We ran MACE-MPA-0 (machine-learned potential) on HfTiAl6 (P4/mmm) and found that its bulk modulus K is 117 GPa.

When ordered SnS1.5Te0.5 (Pm) is calculated with r2SCAN+D3(BJ), the cell volume per atom is 25.7 Å3/atom.